DFT results

r²SCAN molecular dynamics run on GaP (gallium(III) phosphide) (space group F-43m), primary Ga recoil, PKA coordinated by 4 P, 144-atom supercell, 0 K, recoil direction [-1 -0.72 0.65], 11° from the direction to a bonded neighbor, impact parameter 0.5 Å with the P atom 2.3 Å ahead, single trajectory, PKA energy 17.2 eV finished: PKA displacement magnitude Δr(t = 59.14 fs) = 1.88 Å, PKA displacement magnitude Δr(t = 85.96 fs) = 2.31 Å, PKA displacement magnitude Δr(t = 131.19 fs) = 2.73 Å, PKA displacement magnitude Δr(t = 197.68 fs) = 2.50 Å, PKA displacement magnitude Δr(t = 290.87 fs) = 1.45 Å, PKA displacement magnitude Δr(t = 436.85 fs) = 0.61 Å
r²SCAN molecular dynamics run on Sb2Te3 (antimony tritelluride), primary Te recoil, Bi2Te3-type, 3 Sb nearest neighbours, 140 atoms, 0 K, lattice fixed at r2SCAN+rVV10, PKA launched about 3° off [000-1], 121° away from a bonded neighbour, passing 2.2 Å from the Sb atom lying 4.8 Å ahead, one run with an 10.9 eV PKA finished: PKA displacement magnitude Δr(t = 7.97 fs) = 0.32 Å, PKA displacement magnitude Δr(t = 10.77 fs) = 0.43 Å, PKA displacement magnitude Δr(t = 16.43 fs) = 0.66 Å, PKA displacement magnitude Δr(t = 25.15 fs) = 0.99 Å, PKA displacement magnitude Δr(t = 37.32 fs) = 1.44 Å, PKA displacement magnitude Δr(t = 54.02 fs) = 2.00 Å
r²SCAN molecular dynamics run on HfO2, recoiling O atom, monoclinic baddeleyite structure, axes a < b < c, β = 99°, bonded to 3 Hf, 192-atom cell at 0 K, kicked along [-0.48 0.21 1], 46° from pointing at a bonded neighbour, on a line that passes 1.1 Å from the O atom 2.5 Å ahead, one trajectory after a recoil of 88.7 eV (remark: the pseudopotentials are a few % off in the closest collision) finished: PKA displacement magnitude Δr(t = 2.41 fs) = 0.78 Å, PKA displacement magnitude Δr(t = 3.82 fs) = 1.21 Å, PKA displacement magnitude Δr(t = 5.65 fs) = 1.76 Å, PKA displacement magnitude Δr(t = 8.3 fs) = 2.52 Å, PKA displacement magnitude Δr(t = 12.55 fs) = 3.15 Å, PKA displacement magnitude Δr(t = 18.33 fs) = 3.75 Å
r²SCAN molecular dynamics run on BN (boron nitride) (space group F-43m), primary B recoil, 51.4 eV transferred to an atom coordinated to 4 N, single event, 184 atoms per cell, 0 K, initial momentum along [1 1 0.17], 28° off the direction to a bonded atom, B lying 2.5 Å downrange at a lateral offset of 0.3 Å finished: PKA displacement magnitude Δr(t = 2.23 fs) = 0.66 Å, PKA displacement magnitude Δr(t = 3 fs) = 0.85 Å, PKA displacement magnitude Δr(t = 4.7 fs) = 1.22 Å, PKA displacement magnitude Δr(t = 6.7 fs) = 1.58 Å, PKA displacement magnitude Δr(t = 10.33 fs) = 2.00 Å, PKA displacement magnitude Δr(t = 15.02 fs) = 2.43 Å
r²SCAN molecular dynamics run on Si2N2O (disilicon dinitride oxide), primary Si recoil, sinoite, lattice a > b > c, PKA coordinated by 3 N + 1 O, 200 atoms, T = 0 K, launched ≈3° off [010], 31° off the direction to a bonded neighbour, its line missing the N atom 1.5 Å ahead by 0.9 Å, E_PKA = 51.4 eV, one trajectory finished: PKA displacement magnitude Δr(t = 3.6 fs) = 0.65 Å, PKA displacement magnitude Δr(t = 4.84 fs) = 0.85 Å, PKA displacement magnitude Δr(t = 7.62 fs) = 1.22 Å, PKA displacement magnitude Δr(t = 10.89 fs) = 1.62 Å, PKA displacement magnitude Δr(t = 16.4 fs) = 2.21 Å, PKA displacement magnitude Δr(t = 24.82 fs) = 3.03 Å
r²SCAN molecular dynamics run on InGaZnO4 (indium gallium zinc oxide), primary O recoil, layered, ordered Ga/Zn sites, lattice constants b < a < c, 2 Ga + 2 Zn neighbours, 182 atoms, T = 0 K, PKA direction [0.73 1 0.09], 38° from the nearest bond direction, impact parameter 0.5 Å on the O atom 3.2 Å along the path, single run with E_PKA = 15.7 eV (remark: may be off, as a trajectory didn't conserve energy well) finished: PKA displacement magnitude Δr(t = 313.27 fs) = 2.69 Å, PKA displacement magnitude Δr(t = 470.76 fs) = 2.83 Å
r²SCAN molecular dynamics run on InP (indium(III) phosphide) (space group F-43m), primary P recoil, PKA bonded to 4 In, 144-atom supercell, T = 0 K, recoil about 3° off [111] and 68° from the direction to a bonded neighbor, impact parameter 2.2 Å with the In atom 4.4 Å ahead, single trajectory at a PKA energy of 9.09 eV finished: PKA displacement magnitude Δr(t = 437.81 fs) = 2.86 Å
r²SCAN molecular dynamics run on AlF3, recoiling F atom, α-AlF3 structure, bonded to 2 Al, 176-atom cell at 0 K, kicked about 3° off the line of one of its bonds, away from that neighbour, 29° from pointing at a bonded neighbour, 57° from the c axis, on a line that passes 0.8 Å from the F atom 5.0 Å ahead, one trajectory after a recoil of 39.1 eV finished: PKA displacement magnitude Δr(t = 2.82 fs) = 0.55 Å, PKA displacement magnitude Δr(t = 3.97 fs) = 0.76 Å, PKA displacement magnitude Δr(t = 6.44 fs) = 1.12 Å, PKA displacement magnitude Δr(t = 9.54 fs) = 1.45 Å, PKA displacement magnitude Δr(t = 14.05 fs) = 1.83 Å, PKA displacement magnitude Δr(t = 20.32 fs) = 2.29 Å